A complex of substitutional N on the C site and substitutional F on the C site in 4H-SiC (4H polytype, charge +1, spin 1/2, on the hexagonal site of C and the quasi-cubic site of C, about C1 symmetry, nucleus: C with 4 Si at 1.88 Å, 4.93 Å from the atom with the most spin) was studied in DD-PBE0 on HSE06 geometries (remark: this charge is never the stable one), where its isotropic ¹³C hyperfine coupling constant equals 31.9 MHz, its axial component b of the carbon-13 hyperfine tensor (A∥ = a + 2b) equals 2.87 MHz and its integrated spin magnetization in the atom's Voronoi volume equals 0.034 electrons.
Within PBEsol on HSE06 geometries, a substitutional Mg impurity in cubic diamond (C) (charge -1, spin 1/2, about C3v symmetry, nucleus: C with 4 C at 1.52 to 1.55 Å, 2.29 Å from the atom with the most spin, mean of 3 alike) (remark: not a gapped ground state in this method) is found to have an isotropic ¹³C hyperfine coupling constant of 20.6 MHz, an axial component b of the carbon-13 hyperfine tensor (A∥ = a + 2b) of 3.52 MHz and an integrated spin magnetization in the atom's Voronoi volume of 0.027 electrons.